Simulation summary

Crystal  Symmetry  Case  Method  Remark  Result  measured
hexagonal CdPbSSe  P63mc, no. 186  -  HSE06 hybrid DFT  -  E_f -0.55 eV/atom  -
trigonal MoS2Se2Sn  P3m1, no. 156  -  r²SCAN+rVV10  -  D_calc 5.484 g/cm3; mean NN distance 2.537 Å; lattice parameter a 3.543 Å; lattice constant c 24.32 Å; Mo-site bond length averaged over the 6 nearest neighbours 2.523 Å  -
rhombohedral InAl4P5 (indium aluminum phosphide)  R3m, no. 160  -  r2SCAN meta-GGA  doubtful  c-axis lattice thermal conductivity at room temperature 15.06 W m-1 K-1  -
TiMoS3Se  P3m1  -  rVV10  -  electronic density of states near the Fermi level (within about 0.2 eV) 0.425 states/eV per atom  -
tetragonal Al2BiSb  I-42d, no. 122  -  GGA-PBEsol  -  volume per atom 30.5 A^3/atom  -
rhombohedral NiPt3As8 (nickel platinum arsenide)  R-3, no. 148  -  SevenNet-l3i5 (machine-learned potential)  -  volume per atom 18.1 A^3/atom  -
TeO2  Fdd2  -  HSE06 hybrid DFT  -  b 10.34 Å; lattice constant c 4.556 Å; D_calc 5.453 g/cm3; mean NN distance 1.871 Å; distance from tellurium to the closest atom in its first coordination shell 1.871 Å; longest Te bond length in the first coordination shell 2.113 Å  TeO2 (α (paratellurite), P41212): density = 6 g/cm³ (single crystal)
hexagonal intermetallic TiAu2Ga  P63/mmc, no. 194  -  SevenNet-l3i5 (machine-learned potential)  -  bulk modulus K 128 GPa  -
tetragonal In2GaAl2P5 (indium gallium aluminum phosphide)  I-4m2, no. 119  [110]–[001] shear strain: +1.5%  HSE06 hybrid DFT  -  calculated VBM–CBM gap 2.19 eV  -
Cd5SeTe4  R3m  -3% biaxial strain in the (0001) plane  HSE06 hybrid DFT  without LO-TO splitting  maximum zone-center phonon frequency (no LO-TO splitting) 189 cm^-1  -
orthorhombic Mg2TaN3 (magnesium tantalum nitride)  Cmc21, no. 36  -  HSE06 hybrid DFT  -  calculated lowest direct bandgap 4.282 eV  -
GaAlAsSb  Pmm2  -2.4% biaxial strain in the (001) plane  r2SCAN meta-GGA  -  calculated VBM–CBM gap 0.40 eV  -